Relaxed structures from a DFT study of a free-standing (111) film of 6 cation layers cut from polar orthorhombic (Pca21) HfO2; polar axis c, 1×2 cell, with 2 × (OH⁻ added on the positive face and H⁺ added on the negative face), doped with 1 Si for Hf per 90 Å² cell

They can include metastable forms, forms that only their symmetry keeps from distorting, and reference structures, such as a clean host or a free molecule. Many lattices were held, and may come from another functional. Learned potentials proposed many of the starting structures, and made any amorphous part.

A film (4 H, 47 Hf, 98 O and 1 Si atoms), relaxed in r2SCAN+rVV10:
150
Lattice="7.1084 0 0 7.0753 12.638 0 0 0 32.9" pbc="T T F"
H 8.523 3.788 7.016
H 9.131 11.492 7.001
O 7.985 3.324 7.666
O 9.058 10.925 7.774
O 4.612 6.337 8.152
O 12.147 11.938 8.214
O 0.506 0.425 8.296
O 8.758 5.799 8.251
O 3.674 2.672 8.437
O 7.113 8.804 8.383
Hf 7.029 11.2 8.909
Hf 3.488 4.885 8.991
O 10.44 8.802 8.953
Hf 1.707 1.825 9.064
Hf 5.36 7.94 9.118
Hf 5.177 1.281 9.192
Hf 8.701 7.664 9.161
Hf 10.637 10.921 9.224
Hf 7.252 4.566 9.329
O 6.717 2.587 9.568
O 3.274 0.327 9.698
O 6.919 6.585 9.812
O 12.547 9.994 9.912
O 9.048 3.761 10.052
O 5.126 4.592 10.113
O 8.52 10.913 10.211
O 9.944 6.38 10.373
O 13.272 12.58 10.438
O 1.539 1.403 11.129
O 4.515 2.033 11.087
O 5.124 7.715 11.144
O 8.155 8.357 11.076
O 10.712 10.919 11.394
O 7.239 4.637 11.496
Hf 3.408 0.445 11.864
Hf 6.993 6.768 11.935
Hf 5.351 3.672 11.967
Hf 8.844 10.016 12.038
Hf 8.781 3.317 12.131
Hf 12.299 9.662 12.059
Hf 7.094 0.23 12.207
Hf 10.678 6.548 12.235
O 3.355 4.453 12.291
O 6.852 10.769 12.346
O 6.897 2.283 12.713
O 10.45 8.608 12.696
O 5.435 5.719 12.884
O 8.959 12.045 12.891
O 5.081 0.182 13.009
O 8.677 6.505 13.022
O 2.798 1.963 13.269
O 6.348 8.312 13.256
O 8.139 4.03 14.048
O 11.646 10.355 14.013
O 5.114 3.395 14.087
O 8.654 9.714 14.115
O 7.18 0.288 14.427
O 10.744 6.612 14.443
Hf 6.967 2.45 14.839
Hf 10.512 8.774 14.834
Hf 12.39 11.997 14.93
Hf 5.193 5.309 15.033
Hf 8.875 5.684 14.962
Hf 8.723 11.651 15.042
Hf 3.537 2.236 15.135
Hf 7.08 8.551 15.136
O 3.332 0.13 15.202
O 6.877 6.446 15.17
O 6.864 10.597 15.648
O 3.332 4.278 15.661
O 5.397 1.413 15.807
O 8.944 7.731 15.813
O 1.553 2.16 15.937
O 5.091 8.485 15.938
O 6.353 3.987 16.208
O 9.894 10.31 16.208
O 8.643 5.411 17.041
O 4.582 6.018 16.98
O 12.192 11.721 17.028
O 8.121 12.335 16.99
O 3.619 2.287 17.384
O 7.151 8.597 17.364
Hf 3.398 4.451 17.796
Hf 6.946 10.756 17.765
Hf 5.19 1.004 17.932
Hf 1.753 1.38 17.901
Hf 5.284 7.685 17.881
Hf 8.727 7.325 17.967
O 6.875 2.12 18.085
Hf 7.062 4.229 18.09
O 10.42 8.443 18.102
Hf 10.612 10.558 18.082
O 6.854 6.277 18.605
O 10.418 12.61 18.604
O 12.472 9.74 18.736
O 8.923 3.44 18.751
O 5.078 4.144 18.897
O 8.633 10.445 18.881
O 9.908 6.006 19.136
O 13.444 12.304 19.113
O 4.7 1.652 19.938
O 8.128 8.007 19.901
O 1.561 1.16 19.986
O 5.075 7.426 20.019
O 7.117 4.243 20.326
O 10.675 10.6 20.313
Hf 3.467 0.162 20.706
Hf 6.939 6.456 20.709
Hf 8.81 9.672 20.835
Hf 5.288 3.353 20.88
Hf 12.27 9.34 20.902
Hf 8.704 3.026 20.974
O 3.321 4.122 21.03
Hf 10.608 6.257 21.021
O 6.863 10.435 21.003
Hf 14.039 12.572 20.987
O 10.274 8.273 21.578
O 8.856 11.851 21.554
O 6.872 1.892 21.66
O 5.372 5.455 21.719
O 8.616 6.026 21.753
O 12.175 12.349 21.863
O 2.912 1.705 22.07
O 6.526 8.037 22.079
O 11.696 9.918 22.74
O 8.107 3.663 22.897
O 5.113 3.178 22.959
O 8.803 9.946 23.103
O 3.531 6.297 23.197
Si 8.742 11.593 23.228
O 7.282 12.375 23.368
Hf 8.802 5.413 23.691
Hf 6.9 2.03 23.805
Hf 5.083 5.042 23.807
Hf 10.48 8.486 23.753
O 10.067 12.263 23.849
Hf 12.21 11.477 23.919
Hf 3.362 2.003 23.98
Hf 6.827 8.287 24.048
O 6.875 5.938 24.142
O 5.143 0.955 24.445
O 8.759 7.583 24.438
O 3.241 4.116 24.492
O 5.01 7.71 24.65
O 6.456 10.158 24.637
O 1.524 1.814 24.728
O 6.143 3.544 25.13
O 10.901 10.125 25.139
H 11.495 9.708 25.777
H 6.658 3.802 25.899

A film (4 H, 47 Hf, 98 O and 1 Si atoms), relaxed in r2SCAN+rVV10:
150
Lattice="7.1084 0 0 7.0753 12.638 0 0 0 33" pbc="T T F"
H 8.539 3.793 7.013
H 9.148 11.487 6.983
O 8.002 3.329 7.662
O 9.072 10.937 7.768
O 4.629 6.344 8.147
O 8.777 5.803 8.244
O 12.164 11.944 8.205
O 0.512 0.437 8.296
O 3.694 2.682 8.432
O 7.132 8.81 8.374
O 10.457 8.81 8.945
Hf 7.044 11.207 8.902
Hf 3.507 4.89 8.985
Hf 1.725 1.832 9.061
Hf 5.378 7.947 9.109
Hf 5.198 1.288 9.186
Hf 8.719 7.67 9.152
Hf 10.654 10.929 9.215
Hf 7.272 4.572 9.325
O 6.734 2.596 9.569
O 3.292 0.337 9.688
O 6.937 6.592 9.803
O 12.565 10.001 9.903
O 9.068 3.765 10.047
O 5.145 4.602 10.11
O 8.537 10.922 10.202
O 9.96 6.386 10.366
O 13.283 12.586 10.435
O 1.557 1.408 11.124
O 4.532 2.041 11.082
O 5.142 7.721 11.135
O 8.172 8.366 11.066
O 10.729 10.929 11.383
O 7.26 4.645 11.491
Hf 3.427 0.453 11.858
Hf 7.012 6.775 11.926
Hf 5.371 3.678 11.962
Hf 8.861 10.024 12.028
Hf 8.8 3.322 12.128
Hf 12.317 9.671 12.05
Hf 7.11 0.239 12.203
Hf 10.698 6.553 12.226
O 3.373 4.459 12.287
O 6.869 10.778 12.337
O 6.916 2.29 12.707
O 10.467 8.616 12.683
O 5.456 5.724 12.877
O 8.976 12.053 12.883
O 5.098 0.194 13.009
O 8.695 6.513 13.013
O 6.363 8.318 13.247
O 2.813 1.969 13.269
O 8.155 4.035 14.045
O 11.662 10.368 13.999
O 5.136 3.398 14.084
O 8.667 9.72 14.105
O 7.196 0.3 14.419
O 10.764 6.617 14.43
Hf 6.984 2.455 14.837
Hf 10.528 8.782 14.816
Hf 12.405 12.009 14.93
Hf 5.212 5.316 15.027
Hf 8.896 5.691 14.95
Hf 8.737 11.66 15.032
Hf 3.561 2.241 15.135
Hf 7.098 8.562 15.125
O 3.349 0.14 15.196
O 6.894 6.454 15.167
O 3.353 4.282 15.648
O 6.875 10.609 15.638
O 5.42 1.422 15.816
O 8.963 7.734 15.801
O 1.569 2.171 15.948
O 5.105 8.501 15.916
O 6.37 3.991 16.21
O 9.92 10.321 16.184
O 8.667 5.4 17.029
O 4.587 6.028 16.966
O 12.21 11.745 17.038
O 8.134 12.352 16.968
O 7.168 8.608 17.347
O 3.636 2.291 17.376
Hf 3.421 4.454 17.782
Hf 6.951 10.771 17.759
Hf 1.773 1.38 17.896
Hf 8.738 7.325 17.949
Hf 5.301 7.699 17.857
Hf 5.204 1.017 17.966
O 6.9 2.125 18.116
Hf 7.1 4.228 18.083
O 10.421 8.455 18.088
Hf 10.629 10.566 18.057
O 6.869 6.272 18.568
O 10.416 12.611 18.593
O 12.48 9.754 18.727
O 8.959 3.424 18.765
O 8.644 10.477 18.841
O 5.109 4.152 18.883
O 9.914 5.998 19.121
O 13.512 12.338 19.123
O 4.64 1.659 19.945
O 5.088 7.443 19.941
O 8.118 8.012 19.878
O 1.622 1.136 20.044
O 7.168 4.258 20.331
O 10.693 10.63 20.294
Hf 3.42 0.105 20.708
Hf 6.92 6.459 20.668
Hf 5.3 3.362 20.849
Hf 8.835 9.67 20.786
Hf 12.245 9.339 20.923
Hf 8.747 3.042 20.992
Hf 10.625 6.304 20.989
O 6.839 10.447 21.001
Hf 7.066 12.558 20.991
O 3.332 4.116 21.063
O 10.388 8.305 21.513
O 6.898 1.923 21.606
O 5.343 5.491 21.632
O 8.618 6.109 21.737
O 8.865 11.736 21.687
O 12.234 12.365 21.786
O 6.334 7.976 22.052
O 2.999 1.619 22.188
O 8.504 9.362 22.807
O 5.333 3.343 22.91
O 8.165 3.693 22.91
O 11.659 10.007 22.851
O 3.55 6.314 23.174
O 7.143 0.079 23.502
Hf 6.943 2.188 23.706
Hf 8.777 5.533 23.674
Hf 12.333 11.726 23.699
Si 3.239 1.267 23.799
Hf 5.081 5.074 23.781
Hf 10.431 8.502 23.807
Hf 8.544 11.074 23.819
O 10.264 12.254 23.897
O 6.792 6.04 23.999
Hf 6.85 8.249 23.953
O 4.874 1.227 24.231
O 8.72 7.44 24.512
O 6.691 10.36 24.469
O 1.97 1.883 24.59
O 5.029 7.957 24.702
O 3.198 4.498 24.783
O 9.746 9.985 24.949
H 2.954 3.588 25.04
O 6.285 3.617 25.143
H 6.64 3.794 26.017

A film (4 H, 47 Hf, 98 O and 1 Si atoms), relaxed in r2SCAN+rVV10:
150
Lattice="7.1084 0 0 7.0753 12.638 0 0 0 32.9" pbc="T T F"
H 8.543 3.782 7.035
H 9.151 11.477 7.01
O 8.005 3.318 7.685
O 9.076 10.923 7.792
O 4.632 6.332 8.171
O 12.167 11.93 8.229
O 0.517 0.424 8.315
O 8.78 5.792 8.267
O 7.134 8.798 8.399
O 3.696 2.668 8.453
Hf 7.047 11.195 8.925
Hf 3.509 4.878 9.008
O 10.46 8.797 8.969
Hf 1.727 1.819 9.082
Hf 5.381 7.935 9.135
Hf 5.2 1.275 9.208
Hf 8.722 7.658 9.177
Hf 10.657 10.916 9.239
Hf 7.274 4.56 9.346
O 6.737 2.583 9.59
O 3.295 0.323 9.711
O 6.94 6.58 9.828
O 12.568 9.989 9.929
O 9.07 3.753 10.068
O 5.148 4.588 10.131
O 8.539 10.909 10.227
O 9.963 6.374 10.39
O 13.287 12.573 10.456
O 1.56 1.395 11.145
O 4.535 2.028 11.103
O 8.175 8.353 11.092
O 5.145 7.709 11.161
O 10.732 10.915 11.408
O 7.262 4.632 11.512
Hf 3.43 0.44 11.881
Hf 5.374 3.666 11.983
Hf 7.014 6.763 11.951
Hf 8.804 3.31 12.148
Hf 12.319 9.658 12.076
Hf 8.864 10.011 12.053
Hf 7.114 0.225 12.223
O 3.377 4.447 12.309
Hf 10.701 6.542 12.251
O 6.872 10.764 12.362
O 6.918 2.278 12.726
O 10.47 8.603 12.709
O 5.458 5.712 12.902
O 8.979 12.039 12.906
O 5.101 0.18 13.03
O 8.698 6.501 13.038
O 2.816 1.956 13.288
O 6.365 8.305 13.274
O 11.662 10.354 14.027
O 5.137 3.384 14.105
O 8.161 4.023 14.065
O 8.671 9.706 14.13
O 7.2 0.285 14.438
O 10.767 6.606 14.456
Hf 10.531 8.768 14.845
Hf 6.987 2.442 14.853
Hf 8.898 5.679 14.975
Hf 12.41 11.994 14.951
Hf 5.215 5.303 15.051
Hf 8.739 11.646 15.054
O 3.352 0.124 15.22
Hf 3.567 2.227 15.154
O 6.898 6.441 15.19
Hf 7.099 8.547 15.154
O 3.355 4.27 15.672
O 6.878 10.594 15.66
O 5.426 1.405 15.833
O 8.965 7.722 15.831
O 1.572 2.153 15.961
O 5.107 8.493 15.952
O 6.381 3.978 16.223
O 9.915 10.306 16.215
O 4.595 6.018 16.988
O 8.126 12.336 16.991
O 8.672 5.395 17.056
O 12.213 11.721 17.059
O 3.642 2.275 17.387
O 7.17 8.595 17.38
Hf 3.425 4.441 17.805
Hf 6.952 10.758 17.783
Hf 1.777 1.368 17.905
Hf 5.306 7.681 17.897
Hf 5.208 1 17.979
Hf 8.742 7.311 17.985
O 6.901 2.11 18.137
Hf 7.111 4.221 18.097
O 10.425 8.442 18.122
Hf 10.63 10.545 18.083
O 6.876 6.262 18.605
O 10.414 12.589 18.596
O 8.963 3.402 18.768
O 12.487 9.744 18.771
O 5.122 4.137 18.876
O 8.637 10.463 18.884
O 9.929 5.988 19.152
O 13.5 12.318 19.152
O 4.621 1.643 19.949
O 8.12 8.002 19.917
O 1.625 1.109 20.05
O 5.098 7.436 19.985
O 7.196 4.259 20.334
O 10.678 10.605 20.321
Hf 3.418 0.096 20.705
Hf 6.924 6.435 20.717
Hf 5.326 3.346 20.836
Hf 8.826 9.649 20.821
Hf 8.744 3.014 21.006
Hf 3.536 6.241 21.035
Hf 12.244 9.336 20.951
Hf 7.061 12.583 21.013
O 3.33 4.085 21.053
O 6.844 10.441 21.081
O 10.395 8.266 21.549
O 6.896 1.931 21.58
O 5.359 5.449 21.643
O 8.866 11.728 21.715
O 8.636 6.107 21.791
O 12.214 12.348 21.786
O 6.341 7.998 22.087
O 2.971 1.545 22.227
O 5.248 3.256 22.856
O 8.164 3.696 22.899
O 8.569 9.373 22.895
O 11.587 10.006 22.892
O 3.58 6.292 23.253
O 7.135 0.059 23.453
Hf 8.758 5.51 23.733
Hf 10.453 8.369 23.746
Hf 12.332 11.726 23.687
Si 3.221 1.23 23.844
Hf 6.916 2.28 23.786
Hf 8.481 11.154 23.758
Hf 5.135 4.89 23.916
O 6.764 6.089 23.969
Hf 6.848 8.228 23.986
O 10.235 12.196 24.022
O 4.854 1.171 24.263
O 8.736 7.434 24.549
O 6.687 10.382 24.471
O 1.964 1.858 24.626
O 3.177 4.443 24.812
O 5.016 8.076 24.768
O 6.325 3.661 25.043
H 2.899 3.551 25.1
O 9.637 9.914 25.094
H 10.094 10.192 25.89

A film (4 H, 47 Hf, 98 O and 1 Si atoms), relaxed in r2SCAN+rVV10:
150
Lattice="7.1084 0 0 7.0753 12.638 0 0 0 32.9" pbc="T T F"
H 8.529 3.773 7.03
H 9.137 11.476 7.008
O 7.991 3.31 7.68
O 9.063 10.914 7.785
O 4.618 6.325 8.166
O 12.154 11.923 8.224
O 0.506 0.414 8.312
O 8.766 5.785 8.261
O 3.682 2.659 8.446
O 7.12 8.79 8.393
Hf 7.034 11.186 8.921
Hf 3.495 4.871 9.003
O 10.446 8.79 8.966
Hf 1.714 1.811 9.077
Hf 5.367 7.928 9.13
Hf 5.186 1.267 9.203
Hf 8.708 7.651 9.172
Hf 10.643 10.908 9.233
Hf 7.26 4.552 9.342
O 6.723 2.575 9.584
O 3.281 0.316 9.706
O 6.926 6.572 9.823
O 12.555 9.981 9.923
O 9.057 3.746 10.063
O 5.134 4.58 10.126
O 8.526 10.9 10.222
O 9.95 6.367 10.384
O 13.274 12.566 10.452
O 1.547 1.387 11.141
O 4.52 2.021 11.099
O 8.161 8.345 11.086
O 5.131 7.701 11.156
O 10.719 10.908 11.402
O 7.249 4.624 11.507
Hf 3.416 0.431 11.876
Hf 7 6.755 11.945
Hf 5.36 3.658 11.978
Hf 8.851 10.003 12.049
Hf 8.791 3.302 12.143
Hf 12.305 9.651 12.071
Hf 7.1 0.217 12.219
Hf 10.688 6.534 12.245
O 3.363 4.44 12.304
O 6.858 10.757 12.357
O 6.905 2.27 12.721
O 10.456 8.596 12.704
O 5.445 5.703 12.895
O 8.966 12.032 12.902
O 5.087 0.173 13.027
O 8.685 6.494 13.031
O 2.801 1.947 13.284
O 6.353 8.299 13.268
O 11.65 10.347 14.022
O 5.123 3.375 14.099
O 8.148 4.014 14.059
O 8.657 9.7 14.126
O 7.185 0.277 14.434
O 10.754 6.599 14.449
Hf 6.974 2.434 14.848
Hf 10.518 8.761 14.841
Hf 12.396 11.988 14.947
Hf 5.203 5.295 15.044
Hf 8.885 5.673 14.966
Hf 3.552 2.218 15.149
Hf 7.085 8.541 15.149
Hf 8.726 11.64 15.051
O 3.34 0.116 15.215
O 6.884 6.435 15.181
O 3.34 4.262 15.664
O 6.864 10.588 15.657
O 5.413 1.398 15.831
O 8.952 7.716 15.825
O 5.093 8.488 15.947
O 1.557 2.142 15.96
O 6.37 3.969 16.214
O 9.902 10.301 16.211
O 8.656 5.39 17.043
O 4.585 6.01 16.979
O 8.112 12.332 16.989
O 12.201 11.718 17.06
O 3.626 2.265 17.38
O 7.157 8.589 17.374
Hf 3.404 4.434 17.793
Hf 6.943 10.753 17.778
Hf 1.762 1.366 17.909
Hf 5.295 7.671 17.892
Hf 5.19 0.997 17.977
Hf 8.729 7.306 17.981
O 6.885 2.1 18.138
Hf 7.101 4.216 18.086
O 10.413 8.439 18.118
Hf 10.62 10.54 18.078
O 6.866 6.25 18.604
O 10.391 12.582 18.596
O 8.943 3.395 18.749
O 12.481 9.74 18.767
O 5.107 4.121 18.855
O 8.625 10.458 18.885
O 9.916 5.982 19.133
O 13.492 12.316 19.156
O 4.58 1.641 19.942
O 8.107 7.993 19.915
O 5.091 7.435 19.972
O 1.621 1.114 20.081
O 7.183 4.246 20.326
O 10.682 10.609 20.312
Hf 3.419 0.086 20.706
Hf 6.917 6.418 20.724
Hf 5.293 3.36 20.805
Hf 8.826 9.637 20.816
Hf 12.24 9.323 20.933
Hf 8.711 3.021 21.032
O 3.296 4.071 21.024
Hf 3.518 6.239 21.023
Hf 7.068 12.572 21.008
O 6.838 10.441 21.096
O 6.815 1.933 21.538
O 10.385 8.275 21.514
O 5.334 5.428 21.593
O 8.88 11.711 21.719
O 8.621 6.057 21.792
O 12.224 12.348 21.797
O 6.324 7.981 22.085
O 2.965 1.517 22.281
O 5.13 3.258 22.848
O 8.152 3.612 22.947
O 8.572 9.35 22.889
O 11.565 10.008 22.878
O 3.582 6.335 23.191
O 0.095 0.085 23.468
Hf 6.712 2.285 23.704
Hf 10.442 8.354 23.728
Hf 12.374 11.668 23.679
Si 3.364 1.223 23.847
Hf 8.79 5.474 23.774
Hf 8.509 11.134 23.754
Hf 5.021 4.88 23.994
O 6.731 6.058 24.012
Hf 6.842 8.158 23.987
O 10.24 12.23 24.096
O 4.969 1.104 24.23
O 6.708 10.376 24.452
O 8.745 7.409 24.551
O 3.153 4.477 24.777
O 5.006 8.089 24.766
O 2.384 2.024 24.852
H 2.648 3.012 24.946
O 6.235 3.613 25.042
O 9.645 9.908 25.089
H 10.098 10.171 25.892

A film (4 H, 47 Hf, 98 O and 1 Si atoms), relaxed in r2SCAN+rVV10:
150
Lattice="7.1084 0 0 7.0753 12.638 0 0 0 32.3" pbc="T T F"
H 8.515 3.778 7.01
H 9.122 11.48 6.985
O 7.977 3.314 7.66
O 9.048 10.921 7.764
O 4.604 6.33 8.144
O 8.752 5.789 8.24
O 12.14 11.927 8.201
O 0.489 0.421 8.289
O 3.67 2.665 8.424
O 7.107 8.794 8.371
O 10.433 8.795 8.942
Hf 7.02 11.191 8.898
Hf 3.482 4.875 8.98
Hf 1.701 1.815 9.055
Hf 8.695 7.655 9.149
Hf 5.354 7.932 9.107
Hf 5.173 1.272 9.18
Hf 10.629 10.913 9.211
Hf 7.247 4.557 9.322
O 6.71 2.58 9.566
O 3.268 0.32 9.683
O 6.913 6.577 9.801
O 12.542 9.985 9.901
O 9.045 3.75 10.042
O 5.121 4.586 10.103
O 8.511 10.907 10.2
O 9.936 6.372 10.362
O 13.258 12.57 10.429
O 1.533 1.391 11.118
O 4.506 2.026 11.075
O 5.118 7.706 11.133
O 8.148 8.35 11.063
O 10.705 10.911 11.38
O 7.236 4.629 11.486
Hf 3.403 0.436 11.853
Hf 6.989 6.761 11.924
Hf 5.347 3.662 11.954
Hf 12.292 9.655 12.048
Hf 8.838 10.008 12.025
Hf 8.778 3.306 12.121
Hf 7.086 0.221 12.196
Hf 10.675 6.539 12.222
O 3.351 4.445 12.281
O 6.845 10.761 12.335
O 6.892 2.273 12.698
O 10.444 8.6 12.682
O 5.433 5.709 12.871
O 8.952 12.035 12.879
O 5.073 0.176 13.002
O 8.673 6.499 13.009
O 6.341 8.303 13.246
O 2.79 1.952 13.26
O 8.134 4.019 14.035
O 11.633 10.351 14.001
O 5.11 3.381 14.074
O 8.645 9.703 14.101
O 7.172 0.28 14.411
O 10.742 6.604 14.427
Hf 6.958 2.437 14.824
Hf 10.507 8.766 14.819
Hf 8.874 5.674 14.944
Hf 12.381 11.991 14.925
Hf 5.192 5.3 15.015
Hf 8.71 11.64 15.025
Hf 3.537 2.224 15.126
Hf 7.077 8.546 15.126
O 3.319 0.121 15.193
O 6.876 6.438 15.16
O 3.333 4.269 15.641
O 6.85 10.591 15.635
O 5.394 1.4 15.801
O 8.943 7.719 15.799
O 1.542 2.152 15.929
O 5.087 8.48 15.919
O 6.356 3.978 16.189
O 9.877 10.3 16.194
O 8.656 5.391 17.025
O 4.582 6.009 16.957
O 12.17 11.713 17.022
O 8.092 12.332 16.966
O 3.611 2.278 17.36
O 7.15 8.594 17.353
Hf 3.402 4.441 17.773
Hf 6.93 10.761 17.762
Hf 5.168 0.99 17.95
Hf 1.742 1.362 17.874
Hf 5.289 7.674 17.857
Hf 8.737 7.316 17.95
O 6.86 2.112 18.098
Hf 7.083 4.219 18.061
O 10.423 8.441 18.085
Hf 10.591 10.556 18.063
O 6.874 6.265 18.573
O 10.374 12.602 18.58
O 8.936 3.4 18.735
O 12.458 9.737 18.726
O 5.099 4.138 18.853
O 8.61 10.459 18.874
O 9.925 5.997 19.118
O 13.416 12.297 19.12
O 4.605 1.639 19.929
O 8.157 8 19.88
O 1.507 1.093 19.984
O 5.113 7.402 19.974
O 7.166 4.265 20.3
O 10.638 10.607 20.297
Hf 3.337 0.124 20.712
Hf 6.98 6.434 20.677
Hf 5.296 3.347 20.801
Hf 8.818 9.663 20.836
Hf 8.721 3.007 20.934
Hf 12.261 9.329 20.852
O 3.319 4.117 20.994
Hf 3.555 6.252 21.004
O 6.841 10.458 21.023
Hf 14.032 12.615 21.006
O 10.367 8.276 21.533
O 6.853 1.986 21.596
O 5.409 5.428 21.665
O 8.684 6.067 21.765
O 8.771 11.783 21.769
O 12.065 12.379 21.821
O 6.531 8.033 21.998
O 2.826 1.649 22.079
O 11.72 9.97 22.693
O 5.03 3.173 22.847
O 8.269 3.645 22.93
O 8.77 9.699 23.014
O 3.662 6.368 23.213
O 14.118 12.556 23.258
Si 8.132 11.238 23.42
Hf 8.914 5.521 23.711
Hf 10.63 8.522 23.743
Hf 6.923 2.22 23.788
Hf 5.212 4.979 23.807
Hf 12.243 11.596 23.774
Hf 3.301 2.26 23.924
Hf 7.018 8.243 23.906
O 6.948 6.073 23.953
O 6.827 10.403 24.214
O 4.746 0.915 24.387
O 3.306 4.243 24.546
O 8.908 7.56 24.506
O 9.184 11.876 24.496
O 5.216 7.975 24.629
H 1.832 0.176 24.749
O 1.544 1.705 24.714
O 6.246 3.64 24.942
O 11.065 10.295 25.044
H 10.285 10.81 25.315

A film (4 H, 47 Hf, 98 O and 1 Si atoms), relaxed in r2SCAN+rVV10:
150
Lattice="7.1084 0 0 7.0753 12.638 0 0 0 32.8" pbc="T T F"
H 9.167 11.487 6.99
H 8.556 3.806 7.07
O 8.017 3.344 7.72
O 9.081 10.973 7.798
O 4.615 6.378 8.208
O 12.182 11.952 8.235
O 0.497 0.475 8.348
O 8.804 5.814 8.299
O 7.159 8.813 8.424
O 3.721 2.707 8.479
Hf 7.052 11.228 8.934
O 10.467 8.827 9.01
Hf 1.752 1.847 9.11
Hf 3.526 4.908 9.059
Hf 5.235 1.304 9.222
Hf 8.742 7.674 9.217
Hf 5.403 7.958 9.163
Hf 10.666 10.944 9.242
Hf 7.304 4.593 9.375
O 3.31 0.359 9.712
O 6.758 2.622 9.651
O 6.955 6.604 9.85
O 12.582 10.009 9.934
O 9.101 3.767 10.105
O 5.19 4.623 10.134
O 8.553 10.919 10.219
O 9.927 6.389 10.469
O 13.298 12.597 10.475
O 4.56 2.055 11.115
O 8.179 8.355 11.147
O 1.581 1.435 11.161
O 5.163 7.708 11.187
O 10.752 10.963 11.401
O 7.323 4.685 11.538
Hf 3.44 0.476 11.882
Hf 5.431 3.683 11.975
Hf 7.038 6.788 11.985
Hf 8.884 10.049 12.048
Hf 12.323 9.685 12.069
Hf 7.136 0.27 12.243
Hf 8.849 3.381 12.185
O 3.413 4.478 12.327
Hf 10.73 6.559 12.336
O 6.875 10.8 12.366
O 10.447 8.642 12.66
O 7.015 2.361 12.777
O 5.488 5.688 12.87
O 8.993 12.061 12.894
O 5.115 0.235 13.033
O 2.793 1.985 13.3
O 8.637 6.489 13.324
O 6.35 8.323 13.269
O 5.142 3.342 14.043
O 11.658 10.361 14.003
O 8.671 9.718 14.11
O 8.159 4.262 14.256
O 7.218 0.295 14.421
O 3.849 6.764 14.407
Hf 10.529 8.75 14.812
Hf 7.009 2.494 14.884
Hf 12.433 11.994 14.928
Hf 5.076 5.261 15.007
Si 8.336 5.822 14.961
Hf 8.751 11.653 15.041
Hf 3.606 2.204 15.142
Hf 7.09 8.605 15.113
O 3.373 0.091 15.218
O 6.793 6.439 15.195
O 8.901 7.548 15.646
O 6.887 10.609 15.626
O 3.493 4.15 15.705
O 5.463 1.388 15.819
O 1.589 2.138 15.93
O 5.12 8.576 15.955
O 6.312 3.963 16.199
O 9.848 10.248 16.212
O 8.645 5.381 16.693
O 4.565 6.025 16.963
O 12.205 11.676 17.018
O 8.118 12.322 16.965
O 7.231 8.587 17.308
O 3.643 2.207 17.379
Hf 3.433 4.397 17.715
Hf 8.769 7.257 17.835
Hf 5.333 7.667 17.819
Hf 6.967 10.735 17.76
Hf 5.212 0.956 17.946
Hf 1.782 1.338 17.866
Hf 7.091 4.191 18.014
O 10.431 8.394 18.04
O 6.894 2.087 18.095
Hf 10.646 10.51 18.05
O 6.929 6.231 18.489
O 10.42 12.544 18.573
O 8.945 3.408 18.67
O 12.51 9.684 18.728
O 5.111 4.116 18.825
O 8.65 10.448 18.854
O 9.848 5.928 19.037
O 13.472 12.269 19.112
O 8.152 7.955 19.833
O 4.615 1.635 19.891
O 5.117 7.354 19.913
O 1.589 1.079 19.963
O 7.169 4.246 20.248
O 10.71 10.55 20.269
Hf 6.97 6.406 20.617
Hf 3.421 0.086 20.672
Hf 5.325 3.304 20.778
Hf 8.849 9.604 20.771
Hf 8.725 2.994 20.908
Hf 3.531 6.202 20.907
Hf 12.273 9.291 20.901
O 3.328 4.083 20.973
O 6.867 10.398 21.013
Hf 7.085 12.53 20.968
O 6.878 1.907 21.504
O 10.42 8.213 21.476
O 5.381 5.382 21.605
O 8.922 11.695 21.635
O 8.663 6.048 21.71
O 12.206 12.37 21.745
O 6.414 7.939 22.022
O 2.864 1.64 22.056
O 8.096 3.659 22.816
O 11.639 9.966 22.821
O 5.117 3.1 22.858
O 8.662 9.401 22.858
O 3.612 6.277 23.155
O 7.158 12.597 23.21
Hf 8.829 5.404 23.635
Hf 6.954 2.054 23.699
Hf 5.101 4.932 23.686
Hf 10.497 8.36 23.676
Hf 8.641 11.227 23.707
Hf 12.361 11.717 23.657
Hf 3.388 1.931 23.946
Hf 6.93 8.231 23.923
O 6.821 5.983 23.984
O 10.351 12.299 24.007
O 3.25 4.08 24.406
O 6.788 10.374 24.412
O 5.247 1.064 24.466
O 8.791 7.374 24.455
O 1.543 1.744 24.695
O 5.084 8.021 24.669
O 6.2 3.595 25.04
O 9.752 9.891 25.041
H 6.699 3.892 25.804
H 10.248 10.177 25.81
